Computed values

rev-vdW-DF2 gives the (110) surface of Nb5Cu [P4/mmm] (9.3 Å film) a WF of 4.72 eV.
r²SCAN predicts that the (010) surface of GaPtSc [Pnma] (6.5 Å thick film) has a WF of 4.34 eV.
HSE06 predicts that the (001) surface of RhAl8 [I4/mmm] (7.9 Å film) has a WF of 4.45 eV.
PBEsol gives the (10-10) surface of TiPdIn [P-62m] (11.0 Å film) a WF of 4.44 eV.
r²SCAN predicts that a (10-10) thin film of CuCoRu (roughly 9 Å in thickness, outermost Cu sites occupied by Pd) (remark: doubtful) has a WF of 4.59 eV.
r2SCAN+rVV10 gives the (001) surface of Au6RhZr2 [C2/m] (12.5 Å thick film) a WF of 4.82 eV.
MS-PBEl predicts that the (101) surface of ordered Ba2As0.5P0.5 [P4/mmm] (17.6 Å thick film) has a WF of 1.80 eV.
HISS predicts that the (010) surface of CoNbB2 [Pnma] (4.7 Å thick film) has a WF of 4.56 eV.
HSE06 predicts that the (001) surface of MnScGe [P4/nmm] (13.4 Å thick film) (remark: doubtful) has a WF of 2.91 eV.
TASK gives Ge replacing Sb (site 3 of 4) in a sheet of In2Sb4Se4Te5 (25% Ge-doped) (remark: doubtful) a WF of 5.15 eV.
HSE06 predicts that the (001) surface of WTi3 [Cmcm] (6.6 Å thick film) has a WF of 4.44 eV.
r²SCAN predicts that a (11-20) film of Mg2YAs2 (about 11 Å thick (on the ordered crystal's own axes), with Al for the outermost Mg) has a WF of 3.93 eV.
r²SCAN gives the (100) surface of RhIrBaSi2 [I-4m2] (8.2 Å thick film) a WF of 3.77 eV.
HSE06+D3(BJ) predicts that a 2D sheet of ReW2S4Se2 [Cm] (1 monolayer) (remark: doubtful) has a WF of 4.13 eV.
LDA gives the (010) surface of Sc6SiSe5 [C2/m] (11.5 Å thick film) a WF of 3.17 eV.
r²SCAN gives the (11-20) surface of Cr4ZnC2P [P-6m2] (4.3 Å film) (remark: doubtful) a WF of 4.43 eV.
HSE12 gives the (10-10) surface of Ga3RhSc3Si2 [P-62m] (11.3 Å thick film) a WF of 3.53 eV.
PBEsol gives the (101) surface of Cr3B2 [P4/mbm] (8.9 Å thick film) (remark: doubtful: the cells may be in different spin or electronic states, so their differences needn't come from the stated change) a WF of 4.27 eV.
PBEsol predicts that the (100) surface of Ge5Si3C2 [Imm2] (3.6 Å film) has a WF of 4.47 eV.
r2SCAN+D3(BJ)-ATM gives the (110) surface of Ti2Rh [I4/mmm] (6.4 Å film) a WF of 4.18 eV.
HSE06 gives the (110) surface of Cu2PdTi2 [P4/nmm] (9.0 Å thick film) a WF of 4.47 eV.
rev-vdW-DF2 gives the (0001) surface of Au2Ga2Sn [P63/mmc] (12.8 Å film) a WF of 4.36 eV.
PBEsol predicts that the (110) surface of AlSc5Mg4 [P4/mmm] (9.9 Å thick film) has a WF of 3.87 eV.
r²SCAN gives the (110) surface of Rh2NbCa [P4/mmm] (6.7 Å thick film) a WF of 3.64 eV.
optB86b-vdW predicts that the (100) surface of BaCaSb [P4/nmm] (12.3 Å film) has a WF of 2.85 eV.
HISS predicts that a (110) thin film of Pd2Pt3 (≈8-Å-thick layer, film plane {100} in the underlying cubic frame) has a WF of 5.48 eV.
HSE06 predicts that the (11-20) surface of Sn2CuCo [P-6m2] (6.0 Å thick film) (remark: doubtful) has a WF of 4.15 eV.
vdW-DF2 predicts that the (101) surface of Sc4Rh5In [P4/mmm] (12.6 Å film) has a WF of 3.13 eV.
r²SCAN gives the (11-20) surface of ZrHfCN [P3m1] (8.0 Å thick film) a WF of 3.47 eV.
r2SCAN+rVV10 gives the (001) surface of VSi2O6 [C2/c] (7.5 Å thick film) a WF of 7.17 eV.
HSE06 gives the (0001) surface of Al2Ga2Co3 [R-3m] (6.4 Å thick film) (remark: doubtful) a WF of 4.57 eV.
r²SCAN predicts that the (101) surface of SnCu2Sc2 [P4/mbm] (7.8 Å thick film) has a WF of 3.18 eV.